First-principles data

Within TPSS, a neutral B interstitial in hcp Pd [P63/mmc] (36-atom cell) (remark: doubtful) is found to have an average DOS within approximately ±0.4 eV of the Fermi level of 1.491 states/eV per atom.
Within rev-vdW-DF2, rhombohedral CdPTe3 [#148] is found to have a cell parameter a of 7.090 Å, a c of 20.73 Å, a crystallographic density Dx of 5.811 g/cm3, an avg. NN distance rNN of 2.546 Å and an average spacing between adjacent layers of 6.908 Å.
hexagonal HfNb5N6 [#187] was studied in MACE-MPA-0 (machine-learned potential), where its VRH shear modulus G equals 180.8 GPa, its Young's modulus E in the Hill approximation equals 461.4 GPa, its elastic constant C11 equals 581.8 GPa, its elastic constant C12 equals 192.0 GPa, its elastic constant C13 equals 244.0 GPa and its elastic constant C33 equals 565.3 GPa.
tetragonal ordered PbS0.5Se0.5 [#129] was studied in PET-OMat-S (machine-learned potential), where its volume per atom equals 29 A^3/atom.
Within DFT (PBEsol), a (001) slab of monoclinic BaNi2As2 [#12] (7.8 Å film) is found to have an electron work function of 4.1 eV.
Within DFT (PBEsol), a (11-20) slab of rhombohedral ordered InP0.5Sb0.5 [#160] (6.6 Å film) is found to have an ionisation energy of 4.9 eV.
Within PBE+D3(BJ), a sheet of Hf2ZrSe3Te3 [Cm] (1 layer) is found to have an electron work function of 4.9 eV.
Within DFT (PBEsol), a (001) slab of orthorhombic HfTa2C3 [#63] (4.5 Å film) is found to have an avg. NN distance rNN of 2.163 Å, an extent of the slab's atomic coordinates along the surface normal of 2.327 Å and a minimum interatomic distance of 2.126 Å.